## Lu2ZrO5, thin film exposing the (001) face, about 11 Å thick, orientation given in the ordered crystal's axes, with scandium in place of the outermost lutetium
MS1 results
electron affinity: 1.37 eV

## SrV2O6 [C2/m], (110) surface, 13.4 Å film
hybrid DFT (HSE06) results
remark: doubtful: the cells may differ in a second way, such as a distortion that only some of them made, so their differences needn't come from the stated change
electron affinity: 3.75 eV

## Ag2Al2SSe3 [C2], (100) surface, 5.4 Å film
SCAN results
remark: doubtful: the result may owe much to the strain of another method's geometry
electron affinity: 4.43 eV

## In3Al2AsSb4 [C2, #5], (100)-oriented surface, thickness t = 19.8 Å
hybrid DFT (HSE06) results
electron affinity: 3.75 eV

## Cs2RhF4Cl2 [I4/mmm, #139], (100)-oriented surface, thickness t = 6.9 Å
WC results
electron affinity: 5.71 eV

## Al2Si2O7 [C2/m, #12], (010)-oriented surface, thickness t = 8.1 Å
r²SCAN+D3(BJ) results
electron affinity: 2.61 eV

## Rb5Cl4I [C2/m, #12], (010)-oriented surface, thickness t = 9.4 Å
DFT (PBEsol) results
electron affinity: 1.52 eV

## Sr5CaO6 [C2/m], (010) surface, 16.1 Å film
DFT (PBEsol) results
electron affinity: 1.18 eV

## germanium oxide (GeO2) [C2/m, #12], (001)-oriented surface, thickness t = 10.6 Å
r²SCAN+rVV10 results
electron affinity: 5.36 eV

## Rb2SrSn2Se4 [C2/m, #12], (100)-oriented surface, thickness t = 7.9 Å
LAK results
electron affinity: 2.97 eV

## sodium monophosphide (NaP), thin film exposing the (001) face, ~10 Å thick, outermost Na replaced by Li
vdW-DF results
electron affinity: 2.08 eV

## Cu2CrSe4 [P-42m], sheet, 1 layer
hybrid DFT (HSE06) results
electron affinity: 4.44 eV

## B5As3Sb2 [C2, #5], (100)-oriented surface, thickness t = 15.7 Å
DFT (PBEsol) results
electron affinity: 4.91 eV

## clinopyroxene NaFeGe2O6, (001)-oriented surface, thickness t = 5.3 Å
WC results
remark: not the ground state
electron affinity: 5.87 eV

## Cs2AsF5 [I4mm, #107], (100)-oriented surface, thickness t = 16.5 Å
MS-PBEl results
electron affinity: 1.10 eV

## AgCuHgSiS4 [I-4, #82], (100)-oriented surface, thickness t = 8.3 Å
hybrid DFT (HSE06) results
electron affinity: 5.65 eV